According to optB88-vdW, lanthanum hexaboride (LaB6) in Pm-3m, No. 221 (ε_[001] = -0.75%, uniaxial) has an electronic DOS in a window of about ±0.2 eV centered on the Fermi energy of 0.121 states/eV per atom, an E_strain of 0.832 meV atom⁻¹ and a σ_uniaxial (tensile > 0) of -3.495 GPa.